## Ca3Ag2Ge2 (No. 57)
r2SCAN results
mean Bader basin volume (Ca): 15.1 Å³
mean Bader basin volume (Ag): 26.3 Å³
mean Bader basin volume (Ge): 33.2 Å³

## Y3BiP2 (P-3m1)
r2SCAN+rVV10 results
resistivity times mean free path along worst axis: 89.1 ×10⁻¹⁶ Ω m²

## CoTi4S8 (C2/m)
r2SCAN results
elastic constant (C46): -7.6 GPa

## Pb2OsO5 (Immm)
r2SCAN results
plasma frequency: 2.35 eV
rms Fermi velocity: 2.77 ×10⁵ m/s
resistivity times mean free path: 27.3 ×10⁻¹⁶ Ω m²
lowest plasma frequency: 1.31 eV
highest plasma frequency: 2.80 eV
resistivity times mean free path along best axis: 19.3 ×10⁻¹⁶ Ω m²

## Ba5Sc6O14 (No. 36)
r2SCAN results
hole mass (along c): 9.0 m_e
hole mass (along a): 24 m_e

## Fe2Pd8Bi (C2/m)
r2SCAN results
bulk modulus: 156 GPa

## Nd3NiGaS7 (P63)
HSE06 results
remark: 4f levels left out
calculated least direct gap: 3.01 eV

## Co3IrTe8 (No. 12)
r2SCAN+rVV10 results
mean Bader charge (Co): 0.10 e
mean Bader charge (Ir): -0.45 e
mean Bader charge (Te): 0.02 e

## PuB2O6 (C2)
r2SCAN+rVV10 results
sizes of spin moments (with spin-orbit coupling, Pu): 1.55 μB
net spin moment (with spin-orbit coupling): 1.90 μB per formula unit

## Ca4La2As3O2 (No. 139)
r2SCAN results
bulk modulus: 69 GPa

## AgPdGaF6 (No. 102)
r2SCAN results
electron effective mass: 47.00 m_e

## TmPS (No. 62)
r2SCAN results
electron density of states mass: 0.84 m_e
effective density of conduction states at 300 K: 1.9e+19 per cm³
distance to the next conduction band: 0.00 eV
hole mass: 0.32 m_e
hole density of states mass: 0.94 m_e
effective density of valence states at 300 K: 2.3e+19 per cm³

## WNi4Pt (No. 216)
r2SCAN results
mean spins with what they induce (Ni): 0.28 μB

## Y3Mg3N (No. 227)
r2SCAN results
volume: 22.5 Å³/atom

## Hf5FeRu4 (P4/mmm)
r2SCAN results
nearest neighbours (Hf–Fe): 2.74 Å
nearest neighbours (Hf–Ru): 2.78 Å

## Ba2Mn2P2N (C2/m)
r2SCAN results
shear modulus: 36.2 GPa
Young's modulus: 89.0 GPa
Poisson ratio: 0.23
density: 5.12 g/cm³
hydrostatic bulk modulus: 55.1 GPa
universal anisotropy index: 0.54

## Ti2Pd6Cu (Fmmm)
r2SCAN results
formation energy: -0.51 eV/atom

## MgTiRh (No. 129)
r2SCAN results
mean Bader basin volume (Mg): 7.4 Å³
mean Bader basin volume (Ti): 11.7 Å³
mean Bader basin volume (Rh): 29.6 Å³

## manganese(II) metaphosphate (No. 15)
r2SCAN+U results
bulk over shear modulus: 1.99
longitudinal sound speed: 6.31 km/s
transverse sound speed: 3.46 km/s
mean sound speed: 3.86 km/s
Debye temperature: 500 K
minimum lattice thermal conductivity: 1.4 W/(m K)

## InSn2Bi (No. 123)
r2SCAN+rVV10 results
interband ε2 (3 eV): 13
interband ε2 (5 eV): 1.7

## Cs2V3O8 (P4bm)
r2SCAN+U results
mean Bader basin volume (Cs): 36.4 Å³
mean Bader basin volume (V): 8.0 Å³
mean Bader basin volume (O): 18.0 Å³

## CaAgScF6 (No. 102)
r2SCAN results
mean Bader charge (Ag): 0.80 e
mean Bader charge (Ca): 1.70 e
mean Bader charge (Sc): 2.25 e
mean Bader charge (F): -0.79 e

## Nb2Se3 (No. 12)
r2SCAN results
states at the Fermi level: 0.37 per eV per atom

## lutetium tritelluride (No. 63)
r2SCAN+rVV10 results
mean Bader charge (Lu): 1.78 e
mean Bader charge (Te): -0.59 e